2H-WSe₂, Sr_W defect; r²SCAN+rVV10 (remark: the spin is unsure); number of unpaired electrons in the -2 charge state 2; local magnetic moment on the Sr atom in charge state -2, within its PAW sphere 0.07 Bohr magnetons
molybdite (MoO₃), Kᵢ defect; r²SCAN+rVV10 (remark: a lower state may be missing); number of unpaired electrons in the +1 charge state 0.0; number of unpaired electrons in the 0 charge state 1
YAl₃N₄ [Cm], Sn_Y defect, chemically ordered alloy; r²SCAN; number of unpaired electrons in the +1 charge state 0.0; number of unpaired electrons in the 0 charge state 1
trigonal LiNbO₃, H_O defect; r²SCAN; number of unpaired electrons in the +3 charge state 0.0; number of unpaired electrons in the +1 charge state 0.0; number of unpaired electrons in the 0 charge state 1